| Formula | Symmetry | Case | Functional | Remark | Result |
|---|---|---|---|---|---|
| orthorhombic CsIn<sub>3</sub>Br<sub>4</sub> | Cmmm, No. 65 | cell parameters taken from TlIn<sub>3</sub>Br<sub>4</sub> | r2SCAN | - | wavenumber of the lowest-lying optical phonon at the Brillouin zone centre (negative if imaginary) -55.20 cm⁻¹; mean high-frequency relative permittivity 4.833; polarization-averaged long-wavelength refractive index 2.199 |
| SrCaYAgSe4 | P2/m | +1.6% biaxial strain in the (001) plane | r2SCAN | - | maximum distance from Se to its first-shell neighbors 3.102 Å; strain perpendicular to the (001) plane -1.460 % |
| rhombohedral Zr<sub>2</sub>N | R-3m, No. 166 | - | LDA | - | E<sub>form</sub> -1.48 eV per atom |
| NbAuLi | Cmme | at 3 GPa | PBEsol | without LO-TO splitting | top zone-centre optical mode 424 cm⁻¹ |
| rhombohedral Ba<sub>2</sub>IrCu | R3m, No. 160 | under biaxial strain of +1.5% in the (0001) plane, other dimensions fixed | PBEsol | - | electronic DOS in a window of about ±0.2 eV centered on the Fermi energy 0.455 states/eV per atom; strain energy 4.752 meV/atom; average in-plane normal stress (+ tensile, − compressive) 1.483 GPa |
| Ta2Ru2NiCo3 | C2/m | - | PET-OMat-S (machine-learned potential) | - | E<sub>form</sub> -0.21 eV per atom |
| tetragonal TaPt<sub>4</sub> | I4/m, No. 87 | - | HSEsol+SOC | - | electronic DOS in a window of about ±0.4 eV centered on the Fermi energy 0.658 states/eV per atom |
| LiYSSe | R3m | - | LDA | without LO-TO splitting | top zone-centre optical mode 296 cm⁻¹ |